Crystal  Space group  Functional  Elastic constant C44 [GPa]  Highest zone-centre vibration of the computed cell [cm⁻¹]  Poisson's ratio (Hill average)  Vickers hardness (empirical estimate) [GPa]  Longitudinal speed of sound in a polycrystal [km/s]  Transverse speed of sound in a polycrystal [km/s]
Al4NPAs2  I-42m  PET-MAD-S 1.6 (machine-learned potential)  73.54  557.4  0.257  8.416  7.062  4.041